{"compound": "the gas-phase reaction SiH(CH3)3 → Si(CH3)2 + CH4", "method": "optB88-vdW//PBE0-D3(BJ)", "remark": "not checked against measurements", "heat of reaction, ΔH, at 298 K [kJ/mol]": 211.6}
{"compound": "amorphous InGaZnO4 of low density (5.53 g/cm³)", "system": "In atom (bonded to 4 O and 1 H; to 4 O without the defect; 1.93 Å from the defect) at an O vacancy holding one H (charge +1; as H on metal; the missing O was bonded to 2 In and 1 Zn; nearest metals In at 1.9 Å, In at 2.0 Å, In at 3.2 Å, Zn at 3.4 Å and In at 3.4 Å)", "method": "LAK on r2SCAN geometries", "remark": "such values missed their lab check, which had only other elements; a learned potential made the glass; includes a lasting rearrangement of the glass", "¹¹⁵In nuclear quadrupole coupling constant (C_Q) [MHz]": 214}
{"compound": "bare Ru(0001)", "system": "surface Ru atom (bonded to 9 Ru, and to Cl of the adsorbate; level with the adsorbate-free surface's top heavy atom; one of 6 alike) beside intact adsorbed TiCl4, coverage 0.99 per nm²", "method": "RPBE ΔSCF on r2SCAN+rVV10 geometries", "remark": "its lab check passed, but had no case like this", "binding energy Eb of the ruthenium 3d5/2 level with respect to the Fermi energy after calibration to one experimental line [eV]": 279.69, "XPS chemical shift of Ru 3d5/2 from the substrate component [eV]": -0.31}
{"compound": "otherwise hydrogen-terminated 4H-SiC(0001) surface with steps one bilayer high", "system": "reaction C2H4(g) → C2H4* (addition to dangling bonds; one C atom bonds to the bare site) at a bare C atom at a step's edge, adjacent C-H group, surface supercell of 2.62 nm²", "method": "transition-state theory on r2SCAN+rVV10", "remark": "this method missed its lab check on barriers", "log10 of the reaction rate per free site in s⁻¹ from the gas at 1 Torr and 1100 °C": 1.8, "log10 of the reaction rate per free site in s⁻¹ from the gas at 1 Torr and 1350 °C": 2.0, "log10 of the reaction rate per free site in s⁻¹ from the gas at 1 Torr and 1600 °C": 2.2}